Q: What does HISS give for intermetallic Sr2CuAl (R3m)?
A: The near-Fermi-level density of states (DOS, window half-width ≈ 0.2 eV) is 0.774 states/eV per atom.

Q: What does HISS give for intermetallic HfTa2Ru3 (P4/mmm) (on the lattice of HfZr2Ru3)?
A: The near-Fermi-level density of states (DOS, window half-width ≈ 0.2 eV) is 0.829 states/eV per atom.

Q: What does DFT-PBEsol give for intermetallic Au2NiGa (P4/mmm) (on the lattice of Ir2NiGa)?
A: The near-Fermi-level density of states (DOS, window half-width ≈ 0.2 eV) is 0.363 states/eV per atom, the Fermi velocity averaged over the Fermi surface is 5.845 10⁵ m/s and the largest local magnetic moment (spin contribution) is 0.000 μB.

Q: What does DFT (LDA) give for YVN2 (R-3m)?
A: The near-Fermi-level density of states (DOS, window half-width ≈ 0.2 eV) is 0.516 states/eV per atom, the Fermi velocity averaged over the Fermi surface is 2.842 10⁵ m/s, the ħω_p (directional average) is 3.412 eV, the ab-plane unscreened plasma frequency is 3.585 eV, the intraband plasma energy for polarisation parallel to the c axis is 3.037 eV and the orientation-averaged ρλ product is 13.57 10⁻¹⁶ Ω m².

Task: estimate the hybrid DFT (HSE06) result for molybdenum germanide (Mo2Ge) (P-3m1).
Answer: near-Fermi-level density of states (DOS, window half-width ≈ 0.2 eV) 0.613 states/eV per atom and Fermi velocity averaged over the Fermi surface 6.201 10⁵ m/s

Task: estimate the DFT (r2SCAN) result for intermetallic ScZrNi4Al2 (P-6m2).
Answer: near-Fermi-level density of states (DOS, window half-width ≈ 0.2 eV) 0.718 states/eV per atom

Task: estimate the DFT (r2SCAN) result for BaPdSiGe2 (I4mm) (+2% biaxial strain in the (100) plane).
Answer: near-Fermi-level density of states (DOS, window half-width ≈ 0.2 eV) 0.376 states/eV per atom, strain-induced change in total energy 6.083 meV per atom and mean biaxial stress (tension positive) 2.190 GPa

Q: What does DFT (LDA) give for Ba2RuBO6 (Fm-3m) (remark: not the ground state)?
A: The near-Fermi-level density of states (DOS, window half-width ≈ 0.2 eV) is 0.680 states/eV per atom, the spin polarization P close to the Fermi level is 0.77 % and the largest local magnetic moment (spin contribution) is 0.331 μB.

Task: estimate the r2SCAN+rVV10 result for lanthanum gold oxide (La2AuO2) (I4/mmm) (on the lattice of Y2AuO2).
Answer: near-Fermi-level density of states (DOS, window half-width ≈ 0.2 eV) 0.303 states/eV per atom

Q: What does DFT (r2SCAN) give for intermetallic Mo3Al5 (Fmm2)?
A: The near-Fermi-level density of states (DOS, window half-width ≈ 0.2 eV) is 0.607 states/eV per atom.

Task: estimate the DFT-PBEsol result for Zr3CoNi2Al3 (P-62m).
Answer: near-Fermi-level density of states (DOS, window half-width ≈ 0.2 eV) 0.710 states/eV per atom

Task: estimate the WC result for ordered Hf0.5Zr0.5PdCuAl (P-4m2).
Answer: near-Fermi-level density of states (DOS, window half-width ≈ 0.2 eV) 0.406 states/eV per atom